- CsB9H14 (cesium tetradecahydrononaborate) (P-1), (010) surface plane, H termination above BH2, from the bulk band edges: r2SCAN ionization potential 5.9 eV
- ZrTiO4 (zirconium titanate) (P2/c), (11-1) surface plane, 2 O termination above O, from the bulk band edges: HSE06 ionization potential 8.4 eV
- K3Mo2Br9 (P63/m), (10-10) surface, ending in half a plane of KBr over Br, from the bulk band edges: r²SCAN+U+rVV10 ionization potential 6.2 eV
- Be4Te3Se (100) surface (P-4m2), Be2TeSe termination above Be2Te2, from the bulk band edges: r2SCAN ionization potential 5.4 eV
- Sr3CaIrO6 (R-3c), (10-11) surface, ending in O over SrCa, from the bulk band edges: r2SCAN ionization potential 2.5 eV
- LaCuS2 (11-1) surface (P21/c), S termination above Cu, from the bulk band edges: HSE06 ionization potential 5.5 eV
- Lu2TiO5 (101) surface (Pnma), O termination above Ti, Lu, O, 2 O, O, O, Ti, Lu, LuO and O, from the bulk band edges: r2SCAN ionization potential 6.5 eV
- ZnTaO3 (001) surface (P-1), O termination above TaO, from the bulk band edges: r2SCAN ionization potential 6.3 eV
- Mg2Ni3O8 (001) surface (C2/m), Mg termination above 2 O, from the bulk band edges: HSE06 ionization potential 7.4 eV
- Al2SnTe (101) surface (I-42d), half a plane of Al termination above Te, from the bulk band edges: r²SCAN+rVV10 ionization potential 4.8 eV
- rhombohedral cesium germanium bromide (11-20) surface, Br termination above CsGeBr, from the bulk band edges: HSE06 ionization potential 5.1 eV
- K2(OH)Br (012) surface (P21/m), H (out of KHBr) termination above O, K, KBr (out of KHBr) and KHBr, from the bulk band edges: r2SCAN ionization potential 5.3 eV
- NaNd2OsO6 (001) surface (P21/c), half a plane of Nd termination above O, O, O, NaOs, O, O, O, 2 Nd and O, from the bulk band edges: HSE06 (remark: 4f levels left out) ionization potential 3.6 eV
- Y6IrO12 (0001) surface (R-3), 3 O termination above 3 O and 3 Y, from the bulk band edges: HSE06 ionization potential 7.0 eV
- Ba2La2Se5 (Cmce), (201) surface, ending in La over BaSe2, from the bulk band edges: HSE06 ionization potential 4.5 eV
- NbV3O10 (P-4m2), (102) surface, ending in O (out of VO) over O (out of NbO3), half a plane of O, VO2 (out of VO3), V and VO, from the bulk band edges: HSE06 ionization potential 8.7 eV
- orthorhombic vanadium(III) phosphate (001) surface (Cmcm), half a plane of V termination above O, from the bulk band edges: HSE06 ionization potential 6.2 eV
- MgCdZn2Se4 (001) surface (I-42m), half a plane of Zn termination above 2 Se, from the bulk band edges: r²SCAN+rVV10 ionization potential 5.9 eV
- Ba2SnS4 (100) surface (Ama2), half a plane of Ba termination above S, from the bulk band edges: HSE06 ionization potential 5.3 eV
- Ca3InN3 (010) surface (Cmcm), Ca termination above Ca2N3, from the bulk band edges: HSE06 ionization potential 3.7 eV
- LaP5 (lanthanum pentaphosphide) (P21/m), (001) surface plane, La termination above P, from the bulk band edges: HSE06 ionization potential 3.7 eV
- Bi3ScSe6 (100) surface (P21/m), Bi termination above Se, from the bulk band edges: HSE06 ionization potential 5.0 eV
- GeSi7 (111) surface (P-43m), GeSi3 termination above 4 Si, from the bulk band edges: HSE06 ionization potential 5.1 eV
- SrCuAs (10-12) surface (P63/mmc), CuAs termination above 2 Sr, from the bulk band edges: HSE06 ionization potential 3.1 eV